DFT results

- rhombohedral AuK3Se2 in R-3c, rhombohedral: GW (G0W0 from HSE06) calculated electronic band gap 4.09 eV
- Ba2ZrGeO6 in Fm-3m, on the lattice of Ba2ZrSnO6: LDA calculated electronic band gap 3.06 eV
- Ta5Ge in Cmmm, on the lattice of Ta5Sn: HSE06 calculated electronic band gap 0.00 eV
- orthorhombic HfCu2BaS4 in I222, orthorhombic, [100] axis strained uniaxially by -1.2%: HSE06 calculated electronic band gap 2.41 eV
- rhombohedral Zr2CdN in R-3m, rhombohedral: HISS calculated electronic band gap 0.00 eV
- trigonal ScCsGeBr6 in P312, trigonal, under +1.5% shear between [11-20] and [0001]: TASK calculated electronic band gap 3.44 eV
- cubic PtRhMnSc in F-43m, cubic: HISS calculated electronic band gap 0.00 eV
- rhombohedral AlAgS2 in R-3m, rhombohedral, [1-100] axis strained uniaxially by -1.2%: HSE06 calculated electronic band gap 2.62 eV; vs lab value: unstrained AlAgS2 (chalcopyrite, I-42d): band gap 3.13 eV
- KPt2As2 in I4/mmm: r²SCAN calculated electronic band gap 0.00 eV
- Cu3Si in P63/mmc: r²SCAN calculated electronic band gap 0.00 eV
- tetragonal Heusler FeRh2Sb: HISS calculated electronic band gap 0.00 eV
- orthorhombic InHg2KSe4 in I222, orthorhombic: evGW0@r2SCAN calculated electronic band gap 2.73 eV
- rhombohedral Zn4MgSe5 in R3m, rhombohedral: r2SCANh calculated electronic band gap 2.59 eV
- orthorhombic TiAuAgCs2S4 in C222, orthorhombic: MS-PBEl calculated electronic band gap 1.55 eV
- hexagonal In3Ir2Ti3 in P-62m, hexagonal: HISS calculated electronic band gap 0.00 eV
- monoclinic AlB3P4 in Cm, monoclinic, biaxially strained by +1.6% in the (010) plane: WC calculated electronic band gap 0.28 eV